| Crystal | Space group | Functional | DOS at the Fermi level [per eV per atom] |
|---|---|---|---|
| tetragonal LaMg4Si2 | P42/mnm, #136 | r2SCAN meta-GGA | 0.33 |
| orthorhombic Y5In2Ge2 | Cmce, #64 | r2SCAN meta-GGA | 0.66 |